Computed values

Q: What does harmonic transition-state theory on r2SCAN+rVV10//rev-vdW-DF2 give for surface decomposition of C$_2$H$_6$* to C$_2$H$_5$* + H* on the Al termination of θ-CuAl$_2$(001) (remark: the same calculation in rev-vdW-DF2 missed its lab check on barriers)?
A: The log₁₀ of the forward rate constant k$_f$ (s⁻¹) at 200 °C is -1.4, the log₁₀ of the forward rate constant k$_f$ (s⁻¹) at 300 °C is 0.8, the log₁₀ of the forward rate constant k$_f$ (s⁻¹) at 400 °C is 2.3, the lg(k$_{rev}$/s⁻¹) at 300 °C, site-normalised, unit coverages is 4.2 and the log10 of the reaction probability per incident gas molecule at 300 °C is -11.2.

Q: What does ωB97M-V/SMD//B3LYP-D4 give for H$_3$PO$_4$-induced splitting of Ge(OH)$_2$F-OGe(OH)$_3$ (GeO$_2$ model cluster) at its Ge–O bond under aqueous conditions (3 further explicit waters, etchant at 1 mol/L, associative path) (remark: this method missed its lab check)?
A: The electronic energy of the exit-channel complex relative to the separated-reactant asymptote is -62.1 kJ/mol.

Q: What does RPBE//rev-vdW-DF2 give for the decomposition of chemisorbed or physisorbed CHNH to surface-bound HCN and H on Hf/N-terminated HfN(100) (remark: not checked against measurements; the program warned about an electronic state)?
A: The reaction energy at infinite separation of the adsorbed species is 0.04 eV.

Task: estimate the r2SCAN ΔSCF on HSE06 geometries result for an O atom (bonded to 2 Si at 1.58 to 1.80 Å with an angle of 132°; 0.0 Å from the defect's centre; 5.8 Å into the amorphous SiO2 from the interface) at an O dangling bond (backed by one Si) (charge -1; 5.8 Å into the amorphous SiO2 from the interface) in a stack of Si(110) with an overlayer of SiO$_2$ (remark: atoms' shifts narrowly missed their lab check; one small model of the interface; atoms move off their sites).
Answer: ΔE$_B$(O 1s) relative to the same atom in the defect-free system -2.83 eV

Task: estimate the ωB97M-V/SMD//B3LYP-D4 with no outer waters and a literature proton hydration energy result for the ligand exchange [TaO(OH)$_3$(H$_2$O)$_2$] + Br⁻ + H⁺ ⇌ [TaBr(OH)$_4$(H$_2$O)] + H$_2$O in water (remark: not checked against measurements, and ωB97M-V/SMD's mean absolute error on binding constants is 8.1 log units).
Answer: log K at 25 °C 3.5 and standard Gibbs energy of reaction (Δ$_r$G°) at 25 °C -20.0 kJ/mol

Q: What does rev-vdW-DF2//r2SCAN+rVV10 give for HI/Si(100)-p(2×2), clean surface with buckled dimers (coverage 0.85 per nm², reacted: split into I (on Si) and H (on Si), 1 I-H bond opened) (remark: the same calculation in r2SCAN+rVV10 missed its lab check; other products may be lower)?
A: The E$_{ads}$ for reactive adsorption from the gas phase (negative if exothermic) is -2.78 eV.

Task: estimate the HSE06 ΔSCF on r2SCAN+rVV10 geometries result for a Si atom (bonded to 2 H and 2 I, and to O of the surface) of intact adsorbed SiH2I2 on clean α-Al$_2$O$_3$(0001) (coverage 0.73 per nm²) (remark: its lab check passed, but had no case like this; at best metastable, as a reacted form is lower).
Answer: Si 2p3/2 XPS peak position on a binding-energy scale zeroed at the adsorbate-free surface's vacuum level and calibrated with one measured line 107.96 eV

Q: What does a mean-field microkinetic model on r2SCAN+rVV10//rev-vdW-DF2 (worse than guessing on published processes) give for thermal (plasma-free) ALD of Rh on Rh(211), Rh(CH$_2$CHCH$_2$)(CO)$_2$ + HCOOH chemistry (doses: 10 Pa for 2 s then 100 Pa for 10 s, with 5 s purges) (remark: this model missed its lab check; every site acts as a step edge in the model; the precursor already loosens a ligand as it lands; the model has no sink for the precursor's carbon, so any that stays limits growth; the slab's lower magnetic state isn't used)?
A: The ALD window start temperature (temperature scan 50 to 400 °C) is 350 °C.

Task: estimate the LAK on r2SCAN geometries result for a Zn atom (bonded to 4 O; to 5 O without the defect; 2.29 Å from the defect) at an O vacancy holding two H (charge 0; as two H on metals; the missing O was bonded to 2 Ga and 2 Zn; nearest metals Zn at 1.8 Å, Ga at 2.0 Å, Ga at 2.1 Å, Zn at 2.3 Å and Ga at 3.3 Å) in amorphous Ga-Zn oxide (Ga:Zn = 5:1) (remark: such values missed their lab check; a learned potential made the glass).
Answer: ⁶⁷Zn C_Q -19.8 MHz

Task: estimate the DFT-r2SCAN result for Sb on Be's site in wurtzite BeO (P63mc).
Answer: local magnetic moment on the Sb atom in charge state -4, within its PAW sphere 0.31 Bohr magnetons

Q: What does ωB97M-V//ωB97X-D3(BJ) give for the gas-phase dissociative ionization e⁻ + MoCl3(NEt2) → MoCl3⁺ + NEt2 + 2 e⁻ (remark: not checked against measurements)?
A: The thermochemical onset at 0 K is 11.93 eV.

Task: estimate the DFT-HSE06 result for Fe on Si's site in beta-Si3N4 (P63/m) (charge -1, spin 5/2, about Cs symmetry, nucleus: Si with 4 N at 1.68 to 1.74 Å, 3.07 Å from the atom with the most spin) (remark: the isotropic part lacks core polarization).
Answer: ²⁹Si isotropic hyperfine coupling constant -1.17 MHz and b(²⁹Si) (A∥ = a + 2b) -0.50 MHz